Formula, Symmetry, System, Functional, Remark, Result, experiment
ilmenite NaBiO3, R-3, holes, HSE06 with spin–orbit coupling, "The holes are so heavy that they may hop rather than move in bands, which the calculation assumes", S at carrier concentration 1e+18 cm⁻³ and T = 600 K 896 μV/K; S at carrier concentration 1e+19 cm⁻³ and T = 600 K 697 μV/K; S at carrier concentration 1e+20 cm⁻³ and T = 600 K 499 μV/K; S at carrier concentration 1e+21 cm⁻³ and T = 600 K 301 μV/K, -
BaPdAuAl2, P4/nmm, Mössbauer hyperfine parameters of 197Au, r2SCAN meta-GGA, -, Au quadrupole splitting -0.12 mm/s; main component Vzz of the EFG tensor at Au -1.13 ×10²¹ V/m²; η of the EFG at Au 0.00, -
MnRhP, Pnma, -, r2SCAN with spin–orbit coupling, -, magnetic anisotropy energy density 0.36 MJ/m³; magnetocrystalline anisotropy (MCA) 0.089 meV per magnetic atom; anisotropy field Ba 0.93 T; magnetic hardness parameter 0.69; theoretical maximum energy product 185 kJ/m³, -
rutile tin dioxide, -, interstitial silicon, r2SCAN with HSE06 band edges, further charges may be stable, (0/+1) level relative to the valence band maximum 2.81 eV, -
ZrTi2In, P4/mmm, -, r2SCAN with spin–orbit coupling, -, orbital moment per Ti atom (M ∥ c) -0.021 μ_B; Ti orbital moment for magnetization along the a axis -0.025 μ_B, -
glassy SiN (atomic ratio Si:N = 42.9:57.1), -, chromium replacing silicon, HSE06 hybrid DFT, this method failed its lab check in oxides; a learned potential made the glass, "standard deviation of the thermodynamic transition level ε(+1/0) with respect to the VBM, over sites 0.41 eV; standard deviation of the thermodynamic transition level ε(+1/-1) with respect to the VBM, over sites 0.34 eV", -
β-gold monoselenide, -, -, r2SCAN meta-GGA, -, main component Vzz of the EFG tensor at Au -33.8 ×10²¹ V/m²; η of the EFG at Au 0.49; absolute value of the nuclear quadrupole coupling constant of gold 447 MHz; highest zero-field quadrupole resonance frequency of the Au nuclei 232 MHz, -
Ca4RuIr2, C2/m, -, r2SCAN meta-GGA, -, main component Vzz of the EFG tensor at Ir 11.1 ×10²¹ V/m²; η of the EFG at Ir 0.06, -
monoclinic lanthanum vanadite, -, -, r2SCAN+U, -, longitudinal sound velocity vL 6.71 km/s; transverse sound velocity 3.65 km/s; Debye velocity 4.07 km/s; θD 528 K; minimum lattice thermal conductivity κ_min 1.5 W/(m·K), LaVO3 (Pnma): Debye temperature 235 K
Ta4VFe3, Pmmm, -, r2SCAN with spin–orbit coupling, -, orbital moment of V with magnetisation in the [0 1 −0.57] direction -0.052 μ_B; orbital moment of V with magnetisation in the [0 1 0.43] direction -0.050 μ_B, -
molybdenum dibromide dioxide, Pmm2, -, r2SCAN+rVV10 shifted to the HSE06 gap, -, direct absorption coefficient at 589 nm 21 per μm, -
Mg2Pd4AuTe, R-3m, 197Au Mössbauer spectrum, r2SCAN meta-GGA, -, Au quadrupole splitting 0.24 mm/s; main component Vzz of the EFG tensor at Au 2.28 ×10²¹ V/m²; η of the EFG at Au 0.00, -
Mg2Pd3Au, Cmmm, 197Au Mössbauer spectrum, r2SCAN meta-GGA, -, Au quadrupole splitting 1.10 mm/s; main component Vzz of the EFG tensor at Au 9.98 ×10²¹ V/m²; η of the EFG at Au 0.48, -
HoVO3, P2_1/c, -, r2SCAN+U, -, Pugh ratio (K/G) 2.13; longitudinal sound velocity vL 6.49 km/s; transverse sound velocity 3.49 km/s; Debye velocity 3.90 km/s; θD 520 K; minimum lattice thermal conductivity κ_min 1.5 W/(m·K), -
sodalite-type Mg4P6N12S, -, at 300 K, r2SCAN meta-GGA, -, 50% thermal conductivity accumulation frequency 76 cm-1; 90% thermal conductivity accumulation frequency 191 cm-1, -
Cr2IrTe6, C2/m, -, r2SCAN+rVV10, -, absolute value of the nuclear quadrupole coupling constant of iridium 69.4 MHz; highest zero-field quadrupole resonance frequency of the Ir nuclei 37.0 MHz, -
Lu3U2O10, C2/m, -, r2SCAN+U shifted to the HSE06 gap, -, n(0) 2.52; refractive index n (λ = 589 nm) 2.17, -
Sr4Mg, I4/m, -, r2SCAN meta-GGA, -, worst-axis resistivity scaling figure of merit ρ0 × λ 33.2 ×10⁻¹⁶ Ω m², -
tetragonal scheelite BiVO4, I41/a, "Pb on Bi's site, in the growth that favours it most", r2SCAN with HSE06 band edges, -, defect formation energy at the valence band maximum (q = +1) 0.16 eV, -
a-Nb0.8Ti0.2O2.4/1L WS2 insulator-semiconductor interface, -, -, r2SCAN with hybrid band edges, a learned potential made the glass; this method failed its lab check, conduction-band offset ΔEc (barrier for electrons) -0.155 eV; valence-band offset ΔEv (barrier for holes) 2.971 eV, -
Ba2Au3Zn6, P-62m, Mössbauer hyperfine parameters of 197Au, r2SCAN meta-GGA, -, Au quadrupole splitting 2.47 mm/s; main component Vzz of the EFG tensor at Au 21.0 ×10²¹ V/m²; η of the EFG at Au 0.84, -
FeCo4, I4/m, -, r2SCAN with spin–orbit coupling, -, magnetic anisotropy energy density 0.24 MJ/m³; magnetocrystalline anisotropy (MCA) 0.017 meV per magnetic atom; anisotropy field Ba 0.28 T, -
YAuSn, P6_3mc, -, r2SCAN meta-GGA, -, main component Vzz of the EFG tensor at Au 3.89 ×10²¹ V/m²; η of the EFG at Au 0.00; absolute value of the nuclear quadrupole coupling constant of gold 51.5 MHz; highest zero-field quadrupole resonance frequency of the Au nuclei 25.8 MHz, -
Cs3CuHg2Cl9, P-3m1, -, HSE06 hybrid DFT, -, maximum absolute site-projected moment within Cu spheres 0.67 μ_B, -
Hf3Co2NiGa3, P-62m, -, r2SCAN with spin–orbit coupling, -, orbital moment per Co atom (M ∥ c) 0.049 μ_B, -
NbFe4Cu, F-43m, -, r2SCAN meta-GGA, -, logarithmic derivative of the magnetic moment with respect to volume 2.02, -
BaSr2In, Immm, -, r2SCAN meta-GGA, -, main component Vzz of the EFG tensor at In -6.13 ×10²¹ V/m²; η of the EFG at In 0.75; absolute value of the nuclear quadrupole coupling constant of indium 114 MHz; highest zero-field quadrupole resonance frequency of the In nuclei 18.2 MHz, -
zircon-type lanthanum vanadate, -, "chromium replacing vanadium, in the growth that favours it most", r2SCAN with HSE06 band edges, -, formation energy (EF = Eg/2) -0.60 eV, -
glassy Se0.82Sb0.11S0.07, -, -, r2SCAN meta-GGA, -, static dielectric constant 10.307, -
Sc2O2Se, P6_3/mmc, -, HSE06 with spin–orbit coupling, -, undoped Seebeck coefficient at 900 K 65 μV/K, -
La2Ir4AuAs3, P-4m2, -, r2SCAN meta-GGA, -, main component Vzz of the EFG tensor at Au -0.59 ×10²¹ V/m²; η of the EFG at Au 0.00, -
Mn2Se3S, Pm, -, r2SCAN with spin–orbit coupling, -, orbital moment of S with magnetisation in the [0.06 0 1] direction 0.002 μ_B, -